DFT results

| Compound | Space group | Theory | Theoretical QP gap E$_{g}$ (G₀W₀, no e–h interaction) [eV] |
|---|---|---|---|
| Cd$_{3}$TeS$_{2}$ | Fdd2 | G0W0 from r²SCAN, before the exciton | 1.91 |
| Cd$_{3}$BeS$_{4}$ | I$\bar{4}$2m | G0W0 from r²SCAN, before the exciton | 3.05 |